Computed values

Compound; Symmetry; System; experiment; Functional; Remark; Result
copper(I) iodide; -; neutral Cu vacancy in a sheet, 36-atom cell, I-rich growth conditions; -; DFT-r2SCAN; -; formation energy -0.66 eV
CaMgGa2Al; I-4m2; (100) surface, 10.6 Å film; -; r²SCAN+rVV10; -; surface energy 1.17 J m-2
trigonal Bi3Pt2Te; P-3; Sb dopant on a Bi site, substitution level 1/18; -; DFT-PBEsol; -; DOS within ~0.4 eV of E_F 0.462 states/eV per atom
rhombohedral GaAg2Ca; R-3m; (10-10) surface plane, 7.8 Å slab; -; DFT-r2SCAN; -; work function 3.59 eV
trigonal PbSi2C3; P3m1; -; -; DFT-r2SCAN; -; median photon energy hν for optical transitions 5.944 eV
tetragonal Cu2Au3; I4/mmm; (110) surface plane, 8.0 Å slab; Cu0.4Au0.6 (alloy): mean surface energy = 0.91 J/m² (1123 K); DFT-r2SCAN; -; surface energy 1.25 J m-2
trigonal ZrBaAs2O8; P-3; Sn dopant on an As site, substitution level 1/6; -; DD-r²SCANH; doubtful; calculated largest E_g near the Fermi energy 5.138 eV
monoclinic In2Ag2TeSe3; C2; -; -; DFT-r2SCAN; -; "directionally averaged hole effective mass (harmonic mean) 0.151 m_e; arithmetic mean of the Voigt and Reuss shear moduli 13.80 GPa; Hill-averaged Young's modulus 37.80 GPa; ΔH_mix relative to AgInTe2 (I-42d) and AgInSe2 (I-42d) 6.760 meV atom⁻¹; ν_VRH 0.369; longitudinal sound speed in the polycrystalline material 3.415 km/s"
monoclinic SnSr2I6; C2/m; free-standing 2D crystal, 2-layer slab; -; r²SCAN+rVV10; -; directionally averaged hole effective mass (harmonic mean) 1.184 m_e
tetragonal Al2Ga3N2P3; I-4m2; (100) surface plane, 5.4 Å slab; -; MACE-MPA-0 (machine-learned potential); doubtful: the cells may differ in a second way, such as a distortion that only some of them made, so their differences needn't come from the stated change; surface energy 0.85 J m-2
orthorhombic Ni9Fe2Mn; Cmmm; -; -; DFT-r2SCAN; -; "cell length a 4.989 Å; length of lattice vector b 14.96 Å; c-axis lattice parameter 3.525 Å"
monoclinic In2ScYN4; P2/m; neutral Y antisite on the Sc site, 32 atoms per supercell, pure elements as reference; -; DFT-HSE06; doubtful: it includes the strain energy of another functional's geometry; formation energy 0.20 eV
2H-tungsten diselenide; P63/mmc; Hf dopant on a W site, substitution level 1/8; undoped WSe2 (P63/mmc): band gap = 1.2 eV (indirect); DFT-HSE06; -; "calculated largest E_g near the Fermi energy 0.931 eV; calculated occupied-unoccupied gap 0.037 eV"
tetragonal Bi2NiO6; P42/mnm; S dopant on an O site (next to 1 Ni), substitution level 1/24; -; DFT-r2SCAN; -; "DOS within ~0.4 eV of E_F 0.116 states/eV per atom; spin polarization near the Fermi level 12.12 %; total spin moment per cell 7.539 Bohr magnetons; maximum local spin moment 1.663 Bohr magnetons"
orthorhombic NbK3Se2Te2; Fmm2; -; -; HISS; -; calculated bandgap 2.26 eV
monoclinic NbSr2N3; C2/c; Hf dopant on a Nb site, substitution level 1/4; -; DFT-PBEsol; -; "total spin moment per cell 0.996 Bohr magnetons; maximum local spin moment 0.256 Bohr magnetons"
HfZr5In4; P4/mmm; -; -; PET-OMat-S (machine-learned potential); without LO-TO splitting; ω_max(Γ) 180 cm^-1
AuSn3Sb2; I4/mmm; Mg substituting for Sn (next to 4 Au and 2 Sb), 1 in 15; -; DFT-HSE06; -; substitutional energy -0.47 eV
trigonal InZr3CN; P-3m1; neutral Zr antisite on the In site, 36 atoms per supercell, pure elements as reference; -; DFT (LDA); doubtful: it includes the strain energy of another functional's geometry; formation energy 1.35 eV
tetragonal Cs3H2F; I4/mmm; (110) surface plane, 9.2 Å slab; -; DFT-r2SCAN; -; surface energy 0.12 J m-2
orthorhombic In6Rh4Sc5Hf; Amm2; -; -; DFT-r2SCAN; -; "ρ 7.907 g/cm3; mean nearest-neighbor separation 2.811 Å; cell length a 6.582 Å; length of lattice vector b 12.83 Å; c-axis lattice parameter 7.481 Å; mean separation ⟨d⟩ between hafnium and its 12 closest neighbors 3.030 Å"
monoclinic Nb2Zr3CN4; Cm; Hf dopant on a Nb site (next to 3 C and 3 N), substitution level 1/6; -; DFT (LDA); doubtful: it includes the strain energy of another functional's geometry; substitutional energy -1.20 eV
trigonal InGeTe3; P-31m; -; -; HSE12; -; calculated lowest direct bandgap 1.527 eV
hexagonal AlHf6As2; P-62m; -; -; DFT-PBEsol; -; cell volume per atom 19.0 Å³/atom